DFT results

- Sr0.5Pb0.5Zr0.25Ge0.75O3/CaSn0.5Zr0.5O3 interface, coherently strained to (001)-oriented SrTiO3: a dielectric-dependent hybrid+SOC valence band offset E_v(Sr0.5Pb0.5Zr0.25Ge0.75O3) − E_v(CaSn0.5Zr0.5O3) 1.339 eV, computed energy gap of Sr0.5Pb0.5Zr0.25Ge0.75O3 3.723 eV, computed energy gap of CaSn0.5Zr0.5O3 6.872 eV
- Fm-3m BaF2(111) on Fm-3m TaN(100): r²SCAN+rVV10 (remark: this method missed its lab check) bulk-crystal DC dielectric constant of the film material in the thickness direction 7.33, bulk electronic dielectric constant of the film material normal to the interface 2.30